{"compound": "triclinic CoFe₅", "space_group": "P1̄, triclinic", "method": "DFT-PBEsol", "remark": "doubtful: it relaxed to a cell whose proportions differ from the given one's by over 8%", "bulk modulus K [GPa]": 202}